compound & space group & system & method & remark & work function [eV] \\
\hline
(10-10)-oriented Ti$_3$Ir$_2$In$_3$ surface & P-62m, hexagonal & film 19.0 angstroms in thickness & HSE06 hybrid DFT & - & 4.18 \\
(1 0 1)-oriented WMo$_4$Si$_3$ surface & I4/mcm, tetragonal & film 8.7 angstroms in thickness & r²SCAN+SOC & - & 4.44 \\
DyCuSn & P63mc & (11-20) surface, 4.5 Å film & DFT (PBEsol) & - & 3.81 \\
(1 1 0)-oriented orthorhombic PdGe surface & - & film 7.6 angstroms in thickness & HSE06 hybrid DFT & - & 4.49 \\
Co$_5$Pt$_6$Cu & - & film, in (010) orientation,, ~11 Å slab cut parallel to {110} of the tetragonal parent structure, with Fe occupying the outermost Co sites & r2SCAN meta-GGA & - & 5.06 \\
ZrCuAl & P-62m & (10-10) surface, 5.7 Å film & HSEsol & - & 3.45 \\
(1 1 0)-oriented Sc$_3$Co$_2$Pd surface & P4/mmm, tetragonal & film 4.4 angstroms in thickness & DFT-LDA & - & 3.21 \\
Y5PtZn4 & P4/mmm & (110) surface, 7.5 Å film & DFT-LDA & - & 3.04 \\
GeSeTe & P3m1, trigonal & freestanding sheet, 2-layer & DFT-LDA & doubtful & 5.25 \\
ZrNb$_2$Mo$_2$ & - & film, in (001) orientation,, thickness ≈ 9 Å, indices referred to the ordered cell & DFT-LDA & - & 4.68 \\
ZrS3 & - & Cl substituting for S (3-fold site) in a sheet, 8.33% Cl & DFT (PBEsol) & doubtful & 5.68 \\
(1 0 0)-oriented HfCoSi surface & P4/nmm, tetragonal & film 5.5 angstroms in thickness & DFT-LDA & - & 4.11 \\
(10-10)-oriented Sr$_6$RhSb$_2$ surface & P-62m, hexagonal & film 22.5 angstroms in thickness & r2SCAN meta-GGA & - & 2.39 \\
(1 1 0)-oriented Ta$_3$Mo surface & Imma, orthorhombic & film 7.9 angstroms in thickness & r2SCAN meta-GGA & - & 3.96 \\
(0 0 1)-oriented Ti$_3$Rh surface & Cmcm, orthorhombic & film 8.8 angstroms in thickness & vdW-DF3-opt1 & - & 4.38 \\
(1 0 0)-oriented FeCu$_8$ surface & I4/mmm, tetragonal & film 7.6 angstroms in thickness & DFT (PBEsol) & not the ground state & 4.61 \\